TlCdInI5Br (space group P1) | MACE-MPA-0 (machine-learned potential) | vt (polycrystal): 0.899 km s⁻¹ | Debye temperature from elastic constants: 85.71 K